{"formula": "GeS₂ (germanium disulfide)", "sg": "P4₂/nmc", "case": "two-dimensional crystal, 3 layers", "xc": "PBE+D3(BJ)", "electron affinity [eV]": 4.40}
{"formula": "Al₄Te₂SeS", "sg": "P3m1", "xc": "GW (G₀W₀@PBE)", "calculated band gap [eV]": 1.62}
{"formula": "Pt₈Ge₃Si₅", "sg": "Pm", "case": "neutral Si-site vacancy (site 1 of 4), 32-atom cell, from the pure elements", "xc": "DFT (r2SCAN)", "energy of formation [eV]": 0.94}
{"formula": "CoNiSi₂", "sg": "Pmc2₁", "case": "(110)-oriented surface, 11.0 Å film", "xc": "DFT (PBE)", "D(E) averaged from about 0.2 eV below to about 0.2 eV above EF [states/eV per atom]": 0.491}
{"formula": "dhcp Al", "sg": "P63/mmc", "case": "(0001) surface, 7.1 Å film", "xc": "DFT (PBEsol)", "D(E) averaged from about 0.2 eV below to about 0.2 eV above EF [states/eV per atom]": 0.380}
{"formula": "Fe₄Co", "sg": "C2/m", "case": "(100)-oriented surface, 11.4 Å film", "xc": "DFT (PBEsol)", "vacuum work function [eV]": 4.25}
{"formula": "Ti₄MoN₅", "sg": "C2/m", "case": "C atom occupying a N lattice site (next to 2 Mo and 4 Ti), 1 in 15", "xc": "DFT-LDA", "D(E) averaged from about 0.4 eV below to about 0.4 eV above EF [states/eV per atom]": 0.398}
{"formula": "Al₂NP", "sg": "P3m1", "xc": "DFT-LDA", "remark": "without LO-TO splitting", "ω_max(Γ) [cm⁻¹]": 653}